Calculated properties

near-interface H_i at the GaN(1-100)/SiO<sub>2</sub> interface, within amorphous SiO<sub>2</sub>, 2.1 Å off interface 1, attached to 1 O in charge state q = +1, to 1 Ga in charge state q = -1 by HSE06 (remark: one site in one model; one charge is only metastable; the H stays a proton, with its electrons on the stack's own atoms; this method missed its lab check) → (+1/0) charge transition level above the VBM of GaN 3.54 eV, E<sub>CBM</sub>(GaN) − ε(+1/0) -0.33 eV, Fermi level above the amorphous SiO<sub>2</sub> VBM at which charge states +1 and 0 have equal formation energy 4.50 eV, trap level (+1/0) below E<sub>C</sub> of a-SiO<sub>2</sub> 2.97 eV
Ga vacancy near the interface between Al<sub>2</sub>SiO<sub>5</sub> and GaN(0001), d = 6.1 Å from interface 1 into GaN, (0001) Ga-face of GaN abutting Al<sub>2</sub>SiO<sub>5</sub>, NN: 4 N by r2SCAN (remark: one site in one model; one charge is only metastable; the defect moves or rebonds away from this site; not converged with the cell's size; the same calculation in HSE06 missed its lab check) → (+4/+3) charge transition level above the VBM of GaN -0.41 eV
an Al vacancy near the interface of pseudomorphic Al0.5Ga0.5N on GaN(0001), 4.1 Å into the Al0.5Ga0.5N from interface 1, the Ga face, (0001), of GaN against Al0.5Ga0.5N, at a site bonded to 4 N by HSE06 (remark: one site in one model; a metastable level; the defect moves or rebonds away from this site; not converged with the cell's size; this method missed its lab check) → (+3/+2) charge transition level above the VBM of GaN 1.09 eV, E<sub>CBM</sub>(GaN) − ε(+3/+2) 2.12 eV, (+3/+2) charge transition level above the VBM of Al<sub>0.5</sub>Ga<sub>0.5</sub>N 1.36 eV, E<sub>CBM</sub>(Al<sub>0.5</sub>Ga<sub>0.5</sub>N) − ε(+3/+2) 2.79 eV
O vacancy with added N near the Al<sub>2</sub>O<sub>3</sub>/GaN(0001) interface, 1.1 Å inside the a-Al<sub>2</sub>O<sub>3</sub> layer, measured from interface 2 with the N-face (000-1) of GaN by HISS (remark: one site in one model; the same calculation in HSE06 missed its lab check) → (+1/0) charge transition level above the VBM of GaN 0.85 eV, (0/-1) charge transition level above the VBM of GaN 2.33 eV
N vacancy with added F near the interface of Si<sub>3</sub>N<sub>4</sub> on the polar faces of GaN, Si<sub>3</sub>N<sub>4</sub>/GaN interface 1, gallium-polar (0001) orientation of the GaN, 1.4 Å into the GaN by TASK (remark: one site in one model; a metastable level in HSE06; the same calculation in HSE06 missed its lab check) → (+2/+1) charge transition level above the VBM of GaN 2.72 eV, (+1/0) charge transition level above the VBM of GaN 1.96 eV
gallium vacancy near the heterointerface of pseudomorphic Al<sub>0.25</sub>Ga<sub>0.75</sub>N grown on GaN(0001), 4.2 Å into the GaN from interface 2 (N-face (000-1) GaN against Al<sub>0.25</sub>Ga<sub>0.75</sub>N), site bonded to 4 N by TASK (remark: one site in one model; one charge is only metastable; the defect moves or rebonds away from this site; includes a wider rearrangement of the stack; the same calculation in HSE06 missed its lab check) → (+4/+3) charge transition level above the VBM of GaN -0.61 eV
N vacancy with added O near the HfO<sub>2</sub>/GaN(0001) interface, HfO<sub>2</sub>/GaN interface 1, gallium-polar (0001) orientation of the GaN, 1.5 Å into the GaN by HSE06 (remark: one site in one model; one charge is only metastable; this method missed its lab check) → (+1/0) charge transition level above the VBM of GaN 3.33 eV